Formula & Symmetry & Case & Functional & max. long-lived d moment (PM state) [μB] & Largest instantaneous d-shell magnetic moment [μB] \\
\hline
cubic AlNiRuMn & F$\bar{4}$3m & (110) face, thickness t = 4.1 Å & PBEsol+DMFT & 3.695 & 3.833 \\